We ran r2SCAN + SOC on C8H14N4S (P-1) and found that its valence spin splitting is 0.00 meV, its valence spin splitting coefficient α is 0.00 eV Å, its conduction spin splitting is 0.00 meV and its conduction spin splitting coefficient α is 0.00 eV Å.

When C12H16B2CaO6 (P-1, #2) is calculated with r2SCAN + SOC, the valence spin splitting is 0.00 meV, the valence spin splitting coefficient α is 0.00 eV Å, the conduction spin splitting is 0.00 meV and the conduction spin splitting coefficient α is 0.00 eV Å.

When LuRbCs2F6 (Fm-3m, #225) is calculated with r2SCAN + SOC, the valence spin splitting is 0.00 meV, the valence spin splitting coefficient α is 0.00 eV Å, the conduction spin splitting is 0.00 meV and the conduction spin splitting coefficient α is 0.00 eV Å.

When chopinite Mg3(PO4)2 (P21/c) is calculated with r2SCAN + SOC, the valence spin splitting is 0.00 meV, the valence spin splitting coefficient α is 0.00 eV Å, the conduction spin splitting is 0.00 meV and the conduction spin splitting coefficient α is 0.00 eV Å.

When Y2MgSnO6 (R3) is calculated with r2SCAN + SOC, the valence spin splitting is 0.00 meV and the conduction spin splitting is 0.00 meV.

We ran r2SCAN + SOC on C10H18O7 (P21, #4) and found that its valence spin splitting is 1 meV and its conduction spin splitting is 0.00 meV.

When MgPdTeO6 (P-31c) is calculated with r2SCAN + SOC, the valence spin splitting is 0.00 meV, the valence spin splitting coefficient α is 0.00 eV Å, the conduction spin splitting is 0.00 meV and the conduction spin splitting coefficient α is 0.00 eV Å.

When CdSrAsF (P4/nmm, #129) is calculated with r2SCAN + SOC, the valence spin splitting is 0.00 meV, the valence spin splitting coefficient α is 0.00 eV Å, the conduction spin splitting is 0.00 meV and the conduction spin splitting coefficient α is 0.00 eV Å.

We ran r2SCAN + SOC on C14H18Br2N2Pd (P-1, #2) and found that its valence spin splitting is 0.00 meV, its valence spin splitting coefficient α is 0.00 eV Å, its conduction spin splitting is 0.00 meV and its conduction spin splitting coefficient α is 0.00 eV Å.

We ran r2SCAN + SOC on GaTeS3 (P21/c, #14) and found that its valence spin splitting is 0.00 meV, its valence spin splitting coefficient α is 0.00 eV Å, its conduction spin splitting is 0.00 meV and its conduction spin splitting coefficient α is 0.00 eV Å.

When klebelsbergite (Sb4O10SH2) is calculated with r2SCAN + SOC, the valence spin splitting is 0.00 meV, the conduction spin splitting is 7 meV and the conduction spin splitting coefficient α is 0.15 eV Å.

We ran r2SCAN + SOC on Ba2NF (R3m) and found that its valence spin splitting is 18 meV, its conduction spin splitting is 0.00 meV and its conduction spin splitting coefficient α is 0.06 eV Å.

When PbMgC2O6 (R-3, #148) is calculated with r2SCAN + SOC, the valence spin splitting is 0.00 meV, the valence spin splitting coefficient α is 0.00 eV Å, the conduction spin splitting is 0.00 meV and the conduction spin splitting coefficient α is 0.00 eV Å.

When SnZnBi2O6 (P21/c, #14) is calculated with r2SCAN + SOC, the valence spin splitting is 0.00 meV, the valence spin splitting coefficient α is 0.00 eV Å, the conduction spin splitting is 0.00 meV and the conduction spin splitting coefficient α is 0.00 eV Å.

We ran r2SCAN + SOC on TlAg2IrCl6 (R-3) and found that its valence spin splitting is 0.00 meV, its valence spin splitting coefficient α is 0.00 eV Å, its conduction spin splitting is 0.00 meV and its conduction spin splitting coefficient α is 0.00 eV Å.

When V2CeSrO8 (I-4m2, #119) is calculated with r2SCAN + SOC, the valence spin splitting is 0.00 meV and the conduction spin splitting is 3 meV.

We ran r2SCAN + SOC on CdYNaF6 (P3, #143) and found that its valence spin splitting is 11 meV and its conduction spin splitting is 0.00 meV.

When HfTl2Te3O12 (R-3m, #166) is calculated with r2SCAN + SOC, the valence spin splitting is 0.00 meV, the valence spin splitting coefficient α is 0.00 eV Å, the conduction spin splitting is 0.00 meV and the conduction spin splitting coefficient α is 0.00 eV Å.

When ZnMgKBr5 (C2/c, #15) is calculated with r2SCAN + SOC, the valence spin splitting is 0.00 meV, the valence spin splitting coefficient α is 0.00 eV Å, the conduction spin splitting is 0.00 meV and the conduction spin splitting coefficient α is 0.00 eV Å.

When NaAgGaCl5 (C2/c) is calculated with r2SCAN + SOC, the valence spin splitting is 0.00 meV, the valence spin splitting coefficient α is 0.00 eV Å, the conduction spin splitting is 0.00 meV and the conduction spin splitting coefficient α is 0.00 eV Å.

When Ga2NaRbBr8 (R-3, #148) is calculated with r2SCAN + SOC, the valence spin splitting is 0.00 meV, the valence spin splitting coefficient α is 0.00 eV Å, the conduction spin splitting is 0.00 meV and the conduction spin splitting coefficient α is 0.00 eV Å.

When TiO(SO4)·H2O (P212121) is calculated with r2SCAN + SOC, the valence spin splitting is 0.00 meV and the conduction spin splitting is 6 meV.

When CdHgCs2Cl6 (Fm-3m, #225) is calculated with r2SCAN + SOC, the valence spin splitting is 0.00 meV, the valence spin splitting coefficient α is 0.00 eV Å, the conduction spin splitting is 0.00 meV and the conduction spin splitting coefficient α is 0.00 eV Å.

We ran r2SCAN + SOC on silicon disulfide (Pna21, #33) and found that its valence spin splitting is 0.00 meV and its conduction spin splitting is 0.00 meV.

When Ca2BN2Cl (R-3m, #166) is calculated with r2SCAN + SOC, the valence spin splitting is 0.00 meV, the valence spin splitting coefficient α is 0.00 eV Å, the conduction spin splitting is 0.00 meV and the conduction spin splitting coefficient α is 0.00 eV Å.

When C18H18BNO (P-1, #2) is calculated with r2SCAN + SOC, the valence spin splitting is 0.00 meV, the valence spin splitting coefficient α is 0.00 eV Å, the conduction spin splitting is 0.00 meV and the conduction spin splitting coefficient α is 0.00 eV Å.

We ran r2SCAN + SOC on Rb2S2O3·H2O (C2/m, #12) and found that its valence spin splitting is 0.00 meV, its valence spin splitting coefficient α is 0.00 eV Å, its conduction spin splitting is 0.00 meV and its conduction spin splitting coefficient α is 0.00 eV Å.

When PtCs2Br2Cl2 (Pmm2, #25) is calculated with r2SCAN + SOC, the valence spin splitting is 0.00 meV, the valence spin splitting coefficient α is 0.06 eV Å and the conduction spin splitting is 0.00 meV.

When GaIn3K2Br6 (C2/m, #12) is calculated with r2SCAN + SOC, the valence spin splitting is 0.00 meV, the valence spin splitting coefficient α is 0.00 eV Å, the conduction spin splitting is 0.00 meV and the conduction spin splitting coefficient α is 0.00 eV Å.

We ran r2SCAN + SOC on Ga5As3Se3 (Pmm2) and found that its valence spin splitting is 0.00 meV, its valence spin splitting coefficient α is 0.05 eV Å and its conduction spin splitting is 0.00 meV.

We ran r2SCAN + SOC on KIn(CO3)2 (R-3) and found that its valence spin splitting is 0.00 meV, its valence spin splitting coefficient α is 0.00 eV Å, its conduction spin splitting is 0.00 meV and its conduction spin splitting coefficient α is 0.00 eV Å.

We ran r2SCAN + SOC on BiLa2Rb3Se6 (C2/m, #12) and found that its valence spin splitting is 0.00 meV, its valence spin splitting coefficient α is 0.00 eV Å, its conduction spin splitting is 0.00 meV and its conduction spin splitting coefficient α is 0.00 eV Å.